DFT results

* In4TeSe3 (P3m1, no. 156): HSE06 calculated E_g^dir 0.98 eV
* Li2CuNbS4 (P-42m, no. 111): HSE06 calculated E_g^dir 3.37 eV
* Li2BiSeBr3 (R3m, no. 160): HSE06 calculated E_g^dir 2.20 eV
* CdSb2Po2Br4 (P3m1, no. 156): HSE06+D3 calculated E_g^dir 0.97 eV, density ρ 6.53 g/cm^3